Computed values

clean rutile TiO<sub>2</sub>(110), ordered monolayer of the sulfonic acid C8H18O3S (R-SO3H → RSO3* + H*, R = octyl, H* on a surface anion), areal density 5.23 nm⁻², 2-molecule supercell by r2SCAN+rVV10 on rev-vdW-DF2 geometries (remark: not checked against measurements; sensitive to the slab's thickness; not every molecule is bonded to the surface; protons moved, so the layer isn't quite the equation's product) => reaction energy per molecule relative to the uncoated surface and gas-phase molecules (negative = favorable) -2.26 eV
hexagonal WC (P-6m2), suspended (0001)-oriented film, 1.28 nm in thickness,, 9 atomic layers, W-terminated on both sides, ordered N adlayer of 6.8 atoms/nm² on the top surface by DFT (r2SCAN) (remark: this method missed its lab check on elements' work functions) => (Φ<sub>top</sub> + Φ<sub>bottom</sub>)/2 5.52 eV
H-capped Ge(110) (H:Ge = 1:1 in the top layer) carrying 17.7 adsorbed O per nm², reaction 1/2 O2(g) → O(surface), 1.36 nm² supercell by r2SCAN+rVV10 (remark: this method missed its lab check on metals; a rebuilt layer, which a real surface needn't reach) => ΔE<sub>r</sub> averaged over coverage from 0 to this value -2.75 eV, ΔE<sub>r</sub> averaged over the coverage interval starting at 8.8 nm⁻² and ending at this coverage -2.76 eV
aqueous oxidation of the Si-H bond of SiH<sub>3</sub>-H by H<sub>2</sub>O<sub>2</sub> with F⁻, 3 additional explicit water molecules, 1 M preassociated etchant, stepwise oxidation by DLPNO-CCSD(T)/CBS//B3LYP-D4 plus ωB97M-V/SMD solvation (remark: this method missed its lab check) => Gibbs free energy of the reactant complex relative to the separated reactants at 25 °C 19.7 kJ/mol, free energy of TS1 with respect to the isolated reactants at 25 °C (Si–O formation with 2 H transfers) 80.6 kJ/mol, ΔG(INT) vs. separated reactants (adduct, 25 °C) 78.0 kJ/mol, second transition-state free energy at 25 °C for oxygen–hydrogen bond formation with hydrogen transfer and cleavage of the Si–H and O–O bonds, referenced to infinitely separated reactants 117.8 kJ/mol, ΔG of the product complex vs. separated reactants (25 °C) -414.9 kJ/mol
aniline adsorbed on hydroxylated monoclinic ZrO2(-111), with 2.3 terminal OH, 2.3 bridging OH and 2.3 H2O per nm², 0.75 intact molecules per nm² by r2SCAN+rVV10 => energy cost of deforming the surface to its adsorbed geometry 0.23 eV, molecular deformation energy on adsorption 0.03 eV, adsorbate-surface interaction energy relative to the deformed fragments -1.60 eV, non-local dispersion part of the adsorption energy -0.44 eV
polar orthorhombic Hf<sub>0.5</sub>Zr<sub>0.5</sub>O<sub>2</sub> (space group Pca2_1) with 6.25% of the cations replaced by Al and 3.12% of the anions replaced by H, 0 GPa, one Hf<sub>15</sub>Zr<sub>15</sub>Al<sub>2</sub>O<sub>62</sub>H<sub>2</sub> quasirandom supercell, spatially uniform +P to −P switching, cross-plane oxygen motion through Pbcm by r2SCAN+rVV10 (remark: this method missed its lab check; real films switch at far lower fields) => intrinsic coercive field from max. dE/dP along the path, forward switching 16.5 MV/cm, intrinsic switching field from the maximum slope of the energy path, backward 15.6 MV/cm
wurtzite GaN, As–Mn complex (AsN–MnGa), charge +2, spin 1, about C3v symmetry, nucleus: Ga with 4 N at 1.94 to 1.98 Å, 4.75 Å from the atom with the most spin by DD-PBE0 on HSE06 geometries => nuclear quadrupole coupling constant (NQCC) of gallium-69 13.4 MHz, net spin within the atom's Voronoi cell 0.001 electrons
2×1-reconstructed (100) face of silicon with one hydrogen atom chemisorbed on every dimer atom, band of the bend of SiH bonded to three Si (10 modes per cell) at the reacting site before the step Si-H* + MoOCl4 → Si-MoOCl3* + HCl, 1.2 nm² surface cell by DFT (PBEsol) => intensity-weighted mean harmonic frequency 583 cm-1
isolated Mn adatom on the bare TiC(100) surface, unreacted on the surface by r2SCAN+rVV10 (remark: this method missed its lab check) => E<sub>bind</sub> vs. free atom (> 0 if bound) 1.98 eV
cyclo[C(CH<sub>2</sub>O)CHCHCHCH](ads) on Rh(100) by optB88-vdW//rev-vdW-DF2 (remark: the same calculation in rev-vdW-DF2 missed its lab check) => formation energy relative to H<sub>2</sub>O(g), CH<sub>4</sub>(g) and H<sub>2</sub>(g) 4.37 eV
a-InGaZnO<sub>4</sub> (6.9 OH/nm²), band of the O-H stretch of weakly hydrogen-bonded OH bonded to two Zn (one mode per cell) at the reacting site after the step O-H* + MoO2Cl2 → O-MoO2Cl* + HCl, 1.2 nm² surface cell by DFT (PBEsol) (remark: not checked against measurements; one small patch, and a learned potential made the glass; the product may have lower forms) => infrared band strength per cell for out-of-plane polarisation 55 km/mol
Ge–Si oxidation by H<sub>2</sub>O<sub>2</sub>(aq) in SiGe modeled as the GeH<sub>2</sub>(SiH<sub>3</sub>)-SiH<sub>3</sub> cluster, stepwise oxidation mechanism, 6 additional explicit waters, etchant concentration 1 mol/L by ωB97M-V/SMD//B3LYP-D4 (remark: this method missed its lab check) => Gibbs free energy of the reactant complex relative to the separated reactants at 25 °C 27.2 kJ/mol, ΔG‡(TS1) vs. separated reactants (Si–O formation, 25 °C) 96.7 kJ/mol, free energy at 25 °C of the 1st intermediate, before bond scission, taking the separated reactants as zero 90.8 kJ/mol, G<sub>rel</sub>(TS2) at 25 °C (Ge–Si bond rupture, isolated reactants = 0) 124.8 kJ/mol, G(INT2) − G(separated reactants) at 25 °C (bond cleaved, no new bond in its place) 99.0 kJ/mol, Gibbs energy of the third transition state relative to the separated reactants (Ge-O forms, O-O breaks and H transfer, 25 °C) 124.8 kJ/mol